Simulation summary

| formula | case | method | ionisation energy [eV] |
|---|---|---|---|
| scandium(III) chloride | 2D sheet | PBEsol | 8.13 |